Simulation summary

cobalt monotelluride in I4/m, no. 87 was studied in HSE06, where its electronic density of states near the Fermi level (within about 0.2 eV) equals 0.634 states/eV per atom.

SnPtS4 in Imma, no. 74 was studied in PET-OMat-S (machine-learned potential), where its bulk modulus B0 equals 44 GPa.

ZnSe in P63mc was studied in PBEsol, where its electron effective mass m* equals 0.09 mₑ. In experiments on ZnSe (F-43m), the electron mass is 0.14 m_e (298 K).

Within r²SCAN, NbPd2Au in R-3m, no. 166 is found to have a density of 12.81 g cm⁻³, a nearest-neighbor distance averaged over all atoms of 2.793 Å, a unit-cell edge length a of 2.852 Å, a lattice constant c of 27.74 Å and a mean bond length between the Nb site and its 12 nearest neighbours of 2.813 Å.